formula; symmetry; functional; result
monoclinic CsSb2F7; No. 15; DFT-HSE06; "theoretical direct band gap 5.70 eV; theoretical E_gap with SO coupling 5.62 eV; theoretical minimum direct band gap with spin-orbit coupling 5.67 eV"
monoclinic SnLa4AsSe2; No. 10; r2SCAN+rVV10; E_F-referenced center of mass of the occupied Se 4p partial DOS -4.07 eV
orthorhombic CsH2I; No. 59; r2SCAN + spin-orbit coupling; "valence-band spin splitting 0.00 meV; coefficient α of the SOC-induced valence-band spin splitting 0.00 eV Å; spin splitting of the conduction band 0.00 meV; coefficient α of the linear-in-k spin splitting in the conduction band 0.00 eV Å"
monoclinic VFeTlSe3; No. 11; DFT-HSE06; "theoretical direct band gap 0.84 eV; theoretical E_gap with SO coupling 0.76 eV"
KNaPaCl6; P-31c; r2SCAN+rVV10; "nearest-neighbour Pa–Cl distance 2.65 Å; nearest-neighbour Na–Cl distance 2.78 Å; nearest-neighbour K–Cl distance 3.09 Å"
Na2MgSi; P63/mmc; r2SCAN shifted to the HSE06 gap; "ordinary refractive index at 589 nm 4.03; n (E ∥ c, λ = 589 nm) 3.74"
orthorhombic Au5Ca6P; No. 71; DFT-r2SCAN; "wavelength of the reflectance dip 450 nm; reflectivity at the dip 44 %"
tetragonal Zn7La2Ge; No. 115; DFT-r2SCAN; "interband ε_2 at 3 eV 11; interband ε_2 at 5 eV 8.1"
Cs2TiO2S; Cmcm; DFT-r2SCAN; r²SCAN bandgap excluding SOC 2.96 eV
Sr2Pd2Au; Immm; DFT-r2SCAN; "reflectance at a wavelength of 450 nm 41 %; reflectance at a wavelength of 550 nm 45 %; reflectance at a wavelength of 633 nm 49 %; reflectance at a wavelength of 650 nm 49 %"
LaY2Rh9; R-3m; DFT-r2SCAN; "reflectance at a wavelength of 450 nm 60 %; reflectance at a wavelength of 550 nm 66 %; reflectance at a wavelength of 633 nm 69 %; reflectance at a wavelength of 650 nm 69 %"
In2Te2Se; Cc; r2SCAN+rVV10 shifted to the HSE06 gap; "n_b(589 nm) 3.31; n at 589 nm along the indicatrix axis 9° from the crystallographic c axis 3.35; refractive index at 589 nm for light polarized almost perpendicular to the bc plane 3.38"